Calculated properties

A C atom (in a molecule with no bond to the surface; bonded to 3 H and Si; one of 6 alike) of intact adsorbed SiMe3(NHSiMe3) on amorphous SiO<sub>2</sub> surface with OH at an areal density of 4.1 nm⁻² (coverage 0.69 per nm²) was studied in HSE06 ΔSCF on r²SCAN+rVV10 geometries (remark: not checked against measurements; one small patch, and a learned potential made the glass; the surface is metastable, as it has a lower form), where its core-level C 1s binding-energy shift (relative to C bonded to 3 H and Si in gaseous SiMe3(NHSiMe3)) equals -0.29 eV.